First-principles data

We ran r2SCAN+rVV10 and r2SCAN on triclinic ZnInGaTe3S (P1) and found that its largest longitudinal component of the piezoelectric stress tensor in any direction is 0.22 C/m2, its maximum longitudinal piezoelectric strain coefficient is 4.6 pC/N, its max. shear d coefficient is 7.2 pC/N, its abs(dh) is 0.8 pC/N, its largest longitudinal piezoelectric voltage constant is 46.4 mV m/N and its square of the maximum thickness-mode electromechanical coupling factor is 0.7 %.
We ran DFT (r2SCAN) on monoclinic Bi3TiSbO9 (P21) and found that its largest longitudinal component of the piezoelectric stress tensor in any direction is 4.47 C/m2, its maximum longitudinal piezoelectric strain coefficient is 24.1 pC/N, its max. shear d coefficient is 23.2 pC/N, its abs(dh) is 41.8 pC/N, its largest longitudinal piezoelectric voltage constant is 38.4 mV m/N and its square of the maximum thickness-mode electromechanical coupling factor is 20.4 %.
We ran r2SCAN+rVV10 and r2SCAN on 4H-SnS2 (P63mc) and found that its largest longitudinal component of the piezoelectric stress tensor in any direction is 0.05 C/m2, its maximum longitudinal piezoelectric strain coefficient is 2.5 pC/N, its max. shear d coefficient is 6.0 pC/N, its abs(dh) is 0.7 pC/N, its largest longitudinal piezoelectric voltage constant is 25.3 mV m/N and its square of the maximum thickness-mode electromechanical coupling factor is 0.1 %.
When trigonal BaMnMoO6 (P312) is calculated with r2SCAN+U and HSE06, the largest longitudinal component of the piezoelectric stress tensor in any direction is 0.08 C/m2, the maximum longitudinal piezoelectric strain coefficient is 2.2 pC/N, the max. shear d coefficient is 8.9 pC/N, the abs(dh) is 0.0 pC/N, the largest longitudinal piezoelectric voltage constant is 11.8 mV m/N and the square of the maximum thickness-mode electromechanical coupling factor is 0.0 %.
We ran r2SCAN+rVV10 and r2SCAN on SiSe2 (I-42d) and found that its largest longitudinal component of the piezoelectric stress tensor in any direction is 0.04 C/m2, its maximum longitudinal piezoelectric strain coefficient is 1.4 pC/N, its max. shear d coefficient is 8.0 pC/N, its abs(dh) is 0.0 pC/N, its largest longitudinal piezoelectric voltage constant is 19.8 mV m/N and its square of the maximum thickness-mode electromechanical coupling factor is 0.0 %.
When trigonal MgInGaF6 (P312) is calculated with DFT (r2SCAN), the largest longitudinal component of the piezoelectric stress tensor in any direction is 0.12 C/m2, the maximum longitudinal piezoelectric strain coefficient is 2.8 pC/N, the max. shear d coefficient is 5.6 pC/N, the abs(dh) is 0.0 pC/N, the largest longitudinal piezoelectric voltage constant is 35.0 mV m/N and the square of the maximum thickness-mode electromechanical coupling factor is 0.2 %.
When rhombohedral Mn2CrTaO6 (R3) is calculated with r2SCAN+U and HSE06, the largest longitudinal component of the piezoelectric stress tensor in any direction is 1.75 C/m2, the maximum longitudinal piezoelectric strain coefficient is 10.0 pC/N, the max. shear d coefficient is 9.9 pC/N, the abs(dh) is 3.7 pC/N, the largest longitudinal piezoelectric voltage constant is 39.2 mV m/N and the square of the maximum thickness-mode electromechanical coupling factor is 4.7 %.
When δ-GaSe is calculated with r2SCAN+rVV10 and r2SCAN, the largest longitudinal component of the piezoelectric stress tensor in any direction is 0.02 C/m2, the maximum longitudinal piezoelectric strain coefficient is 0.7 pC/N, the max. shear d coefficient is 1.6 pC/N, the abs(dh) is 0.4 pC/N, the largest longitudinal piezoelectric voltage constant is 9.8 mV m/N and the square of the maximum thickness-mode electromechanical coupling factor is 0.0 %.
When monoclinic Sr2Al2SiO7 (P21) is calculated with DFT (r2SCAN), the largest longitudinal component of the piezoelectric stress tensor in any direction is 0.16 C/m2, the maximum longitudinal piezoelectric strain coefficient is 1.7 pC/N, the max. shear d coefficient is 5.1 pC/N, the abs(dh) is 0.4 pC/N, the largest longitudinal piezoelectric voltage constant is 25.3 mV m/N and the square of the maximum thickness-mode electromechanical coupling factor is 0.2 %.
When BiGa3(BO3)4 (R32) is calculated with DFT (r2SCAN), the largest longitudinal component of the piezoelectric stress tensor in any direction is 0.41 C/m2, the maximum longitudinal piezoelectric strain coefficient is 3.1 pC/N, the max. shear d coefficient is 7.1 pC/N, the abs(dh) is 0.0 pC/N, the largest longitudinal piezoelectric voltage constant is 27.4 mV m/N and the square of the maximum thickness-mode electromechanical coupling factor is 0.4 %.
When wurtzite LiBr is calculated with DFT (r2SCAN), the largest longitudinal component of the piezoelectric stress tensor in any direction is 0.29 C/m2, the maximum longitudinal piezoelectric strain coefficient is 16.3 pC/N, the max. shear d coefficient is 22.0 pC/N, the abs(dh) is 0.3 pC/N, the largest longitudinal piezoelectric voltage constant is 327 mV m/N and the square of the maximum thickness-mode electromechanical coupling factor is 5.5 %.
When VP2O7 (Fdd2) is calculated with r2SCAN+U and HSE06, the largest longitudinal component of the piezoelectric stress tensor in any direction is 0.50 C/m2, the maximum longitudinal piezoelectric strain coefficient is 8.3 pC/N, the max. shear d coefficient is 7.8 pC/N, the abs(dh) is 7.7 pC/N, the largest longitudinal piezoelectric voltage constant is 178 mV m/N and the square of the maximum thickness-mode electromechanical coupling factor is 9.3 %.
When orthorhombic Y5Mo2O12 (Pmn21) is calculated with r2SCAN+U and HSE06, the largest longitudinal component of the piezoelectric stress tensor in any direction is 0.23 C/m2, the maximum longitudinal piezoelectric strain coefficient is 1.2 pC/N, the max. shear d coefficient is 2.8 pC/N, the abs(dh) is 0.9 pC/N, the largest longitudinal piezoelectric voltage constant is 7.4 mV m/N and the square of the maximum thickness-mode electromechanical coupling factor is 0.1 %.
We ran r2SCAN and HSE06 on triclinic AgTiMoO6 (P1) and found that its largest longitudinal component of the piezoelectric stress tensor in any direction is 0.77 C/m2, its maximum longitudinal piezoelectric strain coefficient is 5.6 pC/N, its max. shear d coefficient is 14.8 pC/N, its abs(dh) is 3.4 pC/N, its largest longitudinal piezoelectric voltage constant is 30.2 mV m/N and its square of the maximum thickness-mode electromechanical coupling factor is 1.6 %.
When tetragonal ordered CuGa0.5Al0.5Te2 (I-42m) is calculated with r2SCAN+rVV10 and r2SCAN, the largest longitudinal component of the piezoelectric stress tensor in any direction is 0.09 C/m2, the maximum longitudinal piezoelectric strain coefficient is 1.2 pC/N, the max. shear d coefficient is 2.1 pC/N, the abs(dh) is 0.0 pC/N, the largest longitudinal piezoelectric voltage constant is 10.9 mV m/N and the square of the maximum thickness-mode electromechanical coupling factor is 0.1 %.
We ran DFT (r2SCAN) on tetragonal Hf2ZrGeO8 (I-42m) and found that its largest longitudinal component of the piezoelectric stress tensor in any direction is 2.50 C/m2, its abs(dh) is 0.0 pC/N, its largest longitudinal piezoelectric voltage constant is 181 mV m/N, its square of the maximum thickness-mode electromechanical coupling factor is 10.0 %, its maximum thickness-shear-mode (TSM) coupling coefficient k² is 78.2 % and its thin-film piezo coefficient e31f (max.) is 8.42 C/m2.